DFT results

reaction PtF6(g) + 5/2 SiH4(g) → PtSi(s) + 3/2 SiF4(g) + 5 H2(g) / ωB97M-V with measured sublimation enthalpies and rev-vdW-DF2's formation energy of the solid (remark: this method missed its lab check) / enthalpy of reaction at 298 K -20.80 eV